Computed values

| Formula | Space group | Theory | Mean Bader charge (Y) [e] | Mean Bader charge (Mg) [e] | Mean Bader charge (Au) [e] |
|---|---|---|---|---|---|
| trigonal Y-Mg-Au compound Y2Mg3Au4 | P-3m1 | r²SCAN | 1.75 | 1.47 | -1.98 |